DFT results

Cu2O [Pn-3m, cubic], H_{i}-Zn_{Cu} pair, charge 0, atom: Zn with 1 H at 1.62 Å and 2 O at 1.91 to 1.95 Å, part of the defect | r2SCAN ΔSCF (remark: such values missed their lab check, which had only other elements) | Zn 2p initial-state CLS vs. Zn_Cu (q = +1): -1.31 eV